First-principles data

Zn$_4$Si$_3$GeN$_8$ [P1] (at a pressure of 3 GPa) was studied in r2SCAN meta-GGA, where its lowest optical phonon at the zone centre (negative if imaginary) equals 141.8 cm⁻¹, its mean electronic relative permittivity equals 4.916 and its long-wavelength refractive index (mean over directions) equals 2.217.
SnSi$_5$C$_6$ [P3m1] was studied in PET-OMat-S+D3(BJ) (machine-learned potential), where its lowest optical phonon at the zone centre (negative if imaginary) equals 94.80 cm⁻¹, its mean lattice thermal conductivity at 300 K equals 139.0 W/(m K), its lattice thermal conductivity across the c axis at 300 K equals 179.8 W/(m K), its lattice thermal conductivity along the c axis at 300 K equals 57.33 W/(m K) and its mean lattice thermal conductivity at 300 K with a single isotope of each element equals 170.9 W/(m K).